Pb₂SSe (P4mm), silver dopant on a lead site (next to 2 S and 4 Se), 1-in-16 replacement by r2SCAN meta-GGA => substitution energy 1.60 eV
In₃AlMg₂S₈ (R-3m) by GGA-PBE => hole mass (harmonic mean over directions) 0.738 m_e, shear modulus (Hill average) 26.64 GPa, Young's modulus (Hill average) 70.56 GPa, highest zone-centre vibration of the computed cell 350.4 cm⁻¹, energy of mixing from MgIn2S4 and MgAl2S4 in the Fd-3m structure 13.78 meV/atom